First-principles data

When monoclinic YScTaNbO8 in P2 is calculated with DFT-PBE, the energy of mixing from YScTa2O8 and YScNb2O8 in the P2 structure is 1.027 meV/atom.